Relaxed structures from a DFT study of these cases:
- bis(N,N'-diisopropylacetamidinato)manganese adsorbed on a full inhibitor layer of aniline (bound by aniline → C6H6N* + ½ H2; 4.5 per nm²) on bare TiN(100)
- the reaction [C6H5N]H* + Mn(iPr-amd)2 → [C6H5N]Mn(iPr-amd)* + HiPr-amd (Mn(iPr-amd)2 = bis(N,N'-diisopropylacetamidinato)manganese) at a full inhibitor layer of aniline (bound by aniline → C6H6N* + ½ H2; 4.5 per nm²) on bare TiN(100)
- the reaction Mn(iPr-amd)2 → Mn(iPr-amd)* + iPr-amd* (Mn(iPr-amd)2 = bis(N,N'-diisopropylacetamidinato)manganese) at a full inhibitor layer of aniline (bound by aniline → C6H6N* + ½ H2; 4.5 per nm²) on bare TiN(100)
- bis(N,N'-diisopropylacetamidinato)manganese adsorbed on a full inhibitor layer of aniline (bound by aniline → C6H6N* + ½ H2; 4.5 per nm²), less one molecule per cell, on bare TiN(100)
- the reaction [C6H5N]H* + Mn(iPr-amd)2 → [C6H5N]Mn(iPr-amd)* + HiPr-amd (Mn(iPr-amd)2 = bis(N,N'-diisopropylacetamidinato)manganese) at a full inhibitor layer of aniline (bound by aniline → C6H6N* + ½ H2; 4.5 per nm²), less one molecule per cell, on bare TiN(100)
- the reaction Mn(iPr-amd)2 → Mn(iPr-amd)* + iPr-amd* (Mn(iPr-amd)2 = bis(N,N'-diisopropylacetamidinato)manganese) at a full inhibitor layer of aniline (bound by aniline → C6H6N* + ½ H2; 4.5 per nm²), less one molecule per cell, on bare TiN(100)

They can include metastable forms and reference structures, such as a clean host or a free molecule. Learned potentials proposed many of the starting structures, and made any amorphous part.

A slab (C50H58MnN89Ti80, net moment 4.8 μB), relaxed in r2SCAN+rVV10 with the first 80 atoms held:
278
Lattice="13.3585 0 0 0 13.3585 0 0 0 32.5" pbc="T T F"
N 0 0 6
N 6.679 0 6
Ti 4.676 0.668 6
Ti 11.355 0.668 6
N 2.672 1.336 6
N 9.351 1.336 6
Ti 0.668 2.004 6
Ti 7.347 2.004 6
N 5.343 2.672 6
N 12.023 2.672 6
Ti 3.34 3.34 6
Ti 10.019 3.34 6
N 1.336 4.008 6
N 8.015 4.008 6
Ti 6.011 4.676 6
Ti 12.691 4.676 6
N 4.008 5.343 6
N 10.687 5.343 6
Ti 2.004 6.011 6
Ti 8.683 6.011 6
N 0 6.679 6
N 6.679 6.679 6
Ti 4.676 7.347 6
Ti 11.355 7.347 6
N 2.672 8.015 6
N 9.351 8.015 6
Ti 0.668 8.683 6
Ti 7.347 8.683 6
N 5.343 9.351 6
N 12.023 9.351 6
Ti 3.34 10.019 6
Ti 10.019 10.019 6
N 1.336 10.687 6
N 8.015 10.687 6
Ti 6.011 11.355 6
Ti 12.691 11.355 6
N 4.008 12.023 6
N 10.687 12.023 6
Ti 2.004 12.691 6
Ti 8.683 12.691 6
Ti 0 0 8.112
Ti 6.679 0 8.112
N 4.676 0.668 8.112
N 11.355 0.668 8.112
Ti 2.672 1.336 8.112
Ti 9.351 1.336 8.112
N 0.668 2.004 8.112
N 7.347 2.004 8.112
Ti 5.343 2.672 8.112
Ti 12.023 2.672 8.112
N 3.34 3.34 8.112
N 10.019 3.34 8.112
Ti 1.336 4.008 8.112
Ti 8.015 4.008 8.112
N 6.011 4.676 8.112
N 12.691 4.676 8.112
Ti 4.008 5.343 8.112
Ti 10.687 5.343 8.112
N 2.004 6.011 8.112
N 8.683 6.011 8.112
Ti 0 6.679 8.112
Ti 6.679 6.679 8.112
N 4.676 7.347 8.112
N 11.355 7.347 8.112
Ti 2.672 8.015 8.112
Ti 9.351 8.015 8.112
N 0.668 8.683 8.112
N 7.347 8.683 8.112
Ti 5.343 9.351 8.112
Ti 12.023 9.351 8.112
N 3.34 10.019 8.112
N 10.019 10.019 8.112
Ti 1.336 10.687 8.112
Ti 8.015 10.687 8.112
N 6.011 11.355 8.112
N 12.691 11.355 8.112
Ti 4.008 12.023 8.112
Ti 10.687 12.023 8.112
N 2.004 12.691 8.112
N 8.683 12.691 8.112
N 13.356 0.009 10.239
Ti 4.688 0.648 10.207
Ti 11.353 0.678 10.228
N 2.673 1.332 10.233
N 9.355 1.328 10.24
Ti 0.671 2.038 10.231
Ti 7.366 1.999 10.22
N 5.338 2.671 10.237
Ti 3.31 3.353 10.216
Ti 9.988 3.352 10.218
N 8.014 4.001 10.248
Ti 6.055 4.67 10.22
Ti 12.726 4.688 10.249
N 4.008 5.34 10.247
N 10.688 5.346 10.246
Ti 1.958 6 10.224
Ti 8.643 5.998 10.237
Ti 4.708 7.327 10.231
Ti 11.382 7.339 10.225
N 2.682 8.006 10.241
N 9.358 8.005 10.248
Ti 0.67 8.679 10.221
Ti 7.355 8.681 10.236
N 5.339 9.353 10.247
N 12.012 9.354 10.239
Ti 3.306 10.034 10.229
Ti 9.976 10.034 10.23
Ti 12.731 11.338 10.233
Ti 6.054 11.357 10.238
N 4.012 12.016 10.241
N 10.69 12.023 10.245
Ti 1.987 12.679 10.223
Ti 8.652 12.682 10.22
N 6.675 0.002 10.262
N 12.017 2.686 10.254
N 1.335 4.011 10.26
N 6.679 6.679 10.253
N 13.356 6.684 10.275
N 1.337 10.684 10.26
N 8.013 10.684 10.26
Ti 2.677 1.355 12.239
Ti 5.336 2.658 12.215
Ti 4.007 5.342 12.236
Ti 10.677 5.352 12.231
Ti 2.683 8.012 12.221
Ti 9.347 8.032 12.243
Ti 5.359 9.333 12.231
Ti 12.027 9.352 12.225
Ti 3.984 12.024 12.232
Ti 10.693 12.023 12.231
Ti 13.349 13.353 12.231
N 4.624 0.659 12.279
N 11.359 0.667 12.324
Ti 9.374 1.318 12.267
N 0.653 2.009 12.331
N 7.343 1.995 12.264
Ti 12.029 2.672 12.284
N 3.366 3.322 12.32
N 10.016 3.341 12.256
N 2.021 6.019 12.329
N 4.668 7.344 12.346
N 11.339 7.351 12.33
N 0.672 8.693 12.271
N 7.349 8.677 12.321
N 1.998 12.701 12.344
N 8.697 12.703 12.319
N 6.009 4.643 12.366
N 12.683 4.706 12.399
N 8.695 6.007 12.355
Ti 6.669 6.626 12.415
N 3.357 10.004 12.355
N 10.019 10.017 12.369
N 6.002 11.359 12.372
N 12.688 11.354 12.398
Ti 6.642 0.021 12.475
Ti 1.364 4.014 12.513
Ti 1.329 10.695 12.538
Ti 13.352 6.711 12.571
Ti 8.036 10.705 12.564
Ti 8.02 3.947 12.652
H 1.818 1.329 14.188
N 6.444 0.572 14.394
N 8.285 3.612 14.5
N 1.607 4.005 14.483
N 6.711 6.7 14.518
N 0.167 7.278 14.516
H 0.546 8.224 14.531
N 1.566 10.507 14.533
N 7.943 10.8 14.533
H 6.823 1.503 14.55
H 4.969 11.713 14.637
H 7.496 7.325 14.689
H 9.342 8.018 14.7
H 2.387 9.926 14.693
H 10.578 10.354 14.72
H 4.322 5.529 14.803
H 6.984 11.031 14.786
C 9.38 2.858 14.884
H 1.463 4.92 14.903
H 8.453 0.889 15.025
C 9.379 1.446 15.027
C 10.636 3.487 15.017
H 10.647 4.572 14.985
H 12.922 12.225 14.954
C 11.811 2.763 15.144
H 10.244 6.529 15.099
C 10.56 0.733 15.246
C 2.131 1.717 15.154
H 12.772 3.258 15.189
H 12.488 5.026 15.191
C 11.784 1.378 15.258
H 12.72 0.856 15.385
C 1.94 3.083 15.444
C 4.478 6.402 15.441
C 5.688 7.11 15.373
C 10.046 7.554 15.415
H 10.979 8.109 15.362
H 10.494 13.016 15.393
C 5.916 0.071 15.547
C 5.163 12.244 15.567
Mn 7.522 5.021 15.702
C 10.094 10.583 15.663
C 8.714 10.847 15.674
C 1.131 10.999 15.744
C 0.033 6.818 15.806
C 0.093 11.933 15.856
H 2.576 13.117 15.871
C 2.441 0.795 16.142
C 12.833 5.563 16.057
H 6.813 8.738 16.219
C 5.89 8.17 16.272
H 2.609 6.165 16.448
C 3.537 6.714 16.406
H 4.167 10.785 16.739
C 6.154 0.709 16.783
H 6.726 1.632 16.783
C 2.044 3.45 16.8
C 9.432 7.555 16.817
H 0.841 8.56 16.768
H 11.853 10.227 16.813
C 10.811 10.513 16.846
C 4.713 11.711 16.762
N 8.526 6.428 16.877
C 0.46 7.561 16.92
H 2.51 9.816 16.885
C 1.739 10.574 16.944
C 8.123 11.125 16.924
H 8.897 8.504 16.956
H 7.066 11.34 16.967
H 1.883 4.479 17.08
C 13.08 12.436 17.095
H 12.268 13.147 17.163
C 12.781 5.026 17.331
C 4.973 8.424 17.28
C 3.789 7.7 17.356
C 2.51 1.181 17.472
H 12.36 4.038 17.479
H 5.132 3.168 17.568
N 6.96 5.102 17.72
H 11.347 8.09 17.692
C 2.28 2.514 17.788
C 7.731 6.175 17.907
H 10.861 6.411 17.929
C 10.504 7.437 17.893
C 5.699 0.169 17.97
H 5.194 9.195 18.011
C 4.979 12.334 17.974
H 4.311 4.621 18.134
H 3.068 7.889 18.14
C 10.216 10.791 18.07
C 8.864 11.115 18.093
H 2.711 0.45 18.241
C 0.415 7.024 18.196
C 1.356 11.07 18.176
C 0.343 12.019 18.263
C 5.011 3.837 18.423
C 13.276 5.743 18.416
H 7.526 2.634 18.646
H 2.298 2.839 18.822
C 6.336 4.435 18.843
H 5.907 0.685 18.901
H 10.112 7.698 18.875
H 7.978 8.058 18.899
H 4.622 11.905 18.903
H 0.76 7.624 19.032
H 10.798 10.744 18.983
H 8.369 11.346 19.03
C 7.637 7.049 19.127
H 1.854 10.713 19.071
H 4.571 3.257 19.237
H 0.038 12.423 19.22
C 7.285 3.376 19.411
H 13.242 5.325 19.415
H 6.605 7.102 19.471
H 6.134 5.157 19.645
H 8.224 3.832 19.734
H 8.248 6.659 19.944
H 6.839 2.862 20.267
